formula & case & functional & charge on Pt in the first product from Hirshfeld population analysis [e] & N-H bond length in the second product (bond formed by the reaction) [angstrom] & MBO(N–H) for the new bond in the second product & Hirshfeld (stockholder) charge on the second product's N atom [e] \\
\hline
gas-phase abstraction Pt(CH3)2(cod) + NH2 → Pt(cyclo[CH2CH2CHCHCH2CHCHCH])(CH3)2 + NH3 & cod: 1,5-cyclooctadiene & ωB97X-D3(BJ) & 0.35 & 1.01 & 1.00 & -0.33 \\